We ran HSE06 on the point defect S$_{\mathrm{O}}$ (next to 1 W) in Bi$_6$WO$_{12}$ (R-3, No. 148) (on 1 of 24 sublattice sites) and found that its calculated largest energy gap near the Fermi level is 3.151 eV and its calculated energy gap between occupied and unoccupied states is 3.151 eV.

We ran r2SCAN+SOC on a (100)-oriented surface of SrMg$_4$Ga$_2$ (Cmmm, No. 65) (6.8 Å thick film) and found that its average DOS within approximately ±0.2 eV of the Fermi level is 0.739 states/eV per atom.

We ran r²SCAN on a (100)-oriented surface of Sr$_2$Mn$_3$As$_2$O$_2$ (I4/mmm, No. 139) (3.9 Å thick film) (remark: doubtful) and found that its surface energy σ is 1.0 J/m².

We ran SG4 on a (11-20)-oriented surface of HgBiAs (R3m, No. 160) (6.0 Å thick film) (remark: doubtful: it includes the strain energy of another functional's geometry) and found that its surface energy σ is 0.4 J/m².

When Sn$_2$Te$_3$ (R-3m, No. 166) is calculated with rVV10, the volume per atom is 33 Å³ per atom.

We ran r²SCAN on the point defect V$_{\mathrm{Te}}^{×}$ (site 1 of 3) in Sc$_5$SbTe$_5$ (P-1, No. 2) (33-atom supercell, referenced to the pure elements) and found that its defect formation enthalpy ΔH$_f$ is 3.8 eV.

We ran MS-B86bl on a (0001)-oriented surface of Ti$_4$Co$_3$ (P6$_3$/m, No. 176) (10.5 Å thick film) (remark: doubtful: it includes the strain energy of another functional's geometry) and found that its surface energy σ is 2.3 J/m².

We ran HSE06 on the point defect v$_{\mathrm{Rh}}^{×}$ (4-fold site) in Sc$_2$VRh$_5$B$_2$ (P4/mbm, No. 127) (40-atom supercell, referenced to the pure elements) (remark: doubtful: it includes the strain energy of another functional's geometry) and found that its defect formation enthalpy ΔH$_f$ is 3.7 eV.

We ran PBEsol+DMFT on MoWPt$_4$Si$_6$ (Pm, No. 6) and found that its largest local d moment surviving at long times in the paramagnet is 0.026 μB, its largest equal-time local magnetic moment of any d shell is 1.678 μB and its quasiparticle mass renormalization is 1.019.

We ran GW (G0W0@r2SCAN) on a (11-20)-oriented surface of wurtzite MgS (10.1 Å thick film) and found that its calculated energy gap is 5.8 eV.

When the point defect v$_{\mathrm{Ga}}^{×}$ in MgV$_2$Ga$_4$ (I4/mmm, No. 139) (28-atom supercell) is calculated with r²SCAN, the average DOS within approximately ±0.4 eV of the Fermi level is 0.537 states/eV per atom.

We ran HISS on the (010) surface of CaMg2S3 (Immm) (10.8 Å film) (remark: doubtful: it includes the strain energy of another functional's geometry) and found that its surface energy σ is 0.4 J/m².

When a (010)-oriented surface of Ge$_4$S$_2$SeTe (P2$_1$/m, No. 11) (5.9 Å thick film) is calculated with r²SCAN, the valence band maximum below the vacuum level is 4.8 eV.

When Nb$_4$GeSe$_8$ (F-43m, No. 216) is calculated with PET-OMat-S (machine-learned potential), the volume per atom is 23 Å³ per atom.

We ran PBEsol on Cs$_6$Fe$_2$O$_5$ (Cm, No. 8) and found that its a-axis lattice constant is 7.361 angstrom, its lattice parameter b is 12.09 angstrom and its unit-cell parameter c is 7.229 angstrom.

When a (110)-oriented surface of YRhPdZn (F-43m, No. 216) (11.4 Å thick film) is calculated with optB86b-vdW, the work function is 3.8 eV.

We ran PBEsol on the point defect S$_{\mathrm{As}}$ in K$_2$SiAs$_2$ (Ibam, No. 72) (on 1 of 12 sublattice sites) (remark: doubtful: it relaxed to a cell whose proportions differ from the given one's by over 8%) and found that its energy of substitution is -0.3 eV.

We ran r²SCAN on Si substituting for O (3-fold site) in HfO2 (Pca21) (1 in 16) and found that its calculated largest energy gap near the Fermi level is 2.076 eV and its calculated energy gap between occupied and unoccupied states is 2.076 eV. In experiments on undoped HfO2 (amorphous), the band gap is 5.7 eV (electron energy loss spectroscopy).

When Sn substituting for Al in YPt2Al3 (P-3m1) (1 in 27) is calculated with HISS, the average DOS within approximately ±0.4 eV of the Fermi level is 0.285 states/eV per atom.

We ran rSCAN on the point defect V$_{\mathrm{Sc}}^{×}$ (site 3 of 4) in Sc$_5$Al$_3$N$_8$ (P4mm, No. 99) (32-atom supercell) (remark: doubtful) and found that its total spin moment per cell is 0.333 μB and its maximum site-projected spin moment is 0.360 μB.

When the point defect Rb$_{\mathrm{Ba}}$ in BaGd$_2$PdO$_5$ (P4/mbm, No. 127) (on 1 of 4 sublattice sites) is calculated with PBEsol, the a-axis lattice constant is 6.569 angstrom, the unit-cell parameter c is 5.823 angstrom, the mean dopant–neighbour distance over the 14 closest atoms is 3.093 angstrom and the relative change in mean atomic volume is 0.293 %.

We ran PBEsol+DMFT on a (010)-oriented surface of PdNi$_2$P (Cmcm, No. 63) (8.3 Å thick film) and found that its largest local d moment surviving at long times in the paramagnet is 0.084 μB, its largest equal-time local magnetic moment of any d shell is 0.992 μB and its quasiparticle mass renormalization is 1.316.

We ran r2SCAN+D4 on a neutral Mg-on-Al antisite in CaMgAl (C2/m) (36-atom cell, from the pure elements) (remark: doubtful: it includes the strain energy of another functional's geometry) and found that its defect formation enthalpy ΔH$_f$ is 0.3 eV.

When the point defect O$_{\mathrm{i}}^{×}$ in In$_2$Ga$_2$P$_3$As (Amm2, No. 38) (32-atom supercell) is calculated with HLE17, the calculated largest energy gap near the Fermi level is 1.002 eV and the calculated energy gap between occupied and unoccupied states is 1.002 eV.

We ran r²SCAN on Ca2Pd6Sb (C2/m) and found that its volume per atom is 19 Å³ per atom.

When a slab model of the (110) surface of Nb$_4$Mo (film thickness ~10 Å, {310}-oriented with respect to the parent cubic axes, W in place of the outermost Nb) is calculated with HSEsol, the average DOS within approximately ±0.2 eV of the Fermi level is 0.788 states/eV per atom.

When Br substituting for S in Ag2HgSiSSe3 (Cm) (1 in 4) is calculated with r²SCAN, the a-axis lattice constant is 8.533 angstrom, the lattice parameter b is 8.386 angstrom, the unit-cell parameter c is 7.164 angstrom, the average nearest-neighbor distance at the doped site is 2.305 angstrom and the relative change in mean atomic volume is 3.724 %.

We ran r²SCAN on a (100)-oriented surface of Al$_2$PAs (Pmn2$_1$, No. 31) (7.9 Å thick film) and found that its calculated energy gap is 2.2 eV.

We ran r²SCAN on the point defect C$_{\mathrm{i}}^{×}$ in TiCu$_6$Al$_6$ (C2/m, No. 12) (26-atom supercell) and found that its average DOS within approximately ±0.4 eV of the Fermi level is 0.294 states/eV per atom.

We ran rVV10 on the point defect Sb$_{\mathrm{Te}}$ in MoSTe (P-6m2, No. 187) (on 1 of 8 sublattice sites) and found that its calculated energy gap between occupied and unoccupied states is 0.000 eV.

We ran rVV10 on a two-dimensional crystal of NbMn$_2$S$_6$ (C2/m, No. 12) (2-layer) (remark: doubtful: the cells may differ in a second way, such as a distortion that only some of them made, so their differences needn't come from the stated change) and found that its work function is 5.7 eV.

When Nb14VPt (P4/mmm) is calculated with PBEsol, the average DOS within approximately ±0.4 eV of the Fermi level is 1.046 states/eV per atom.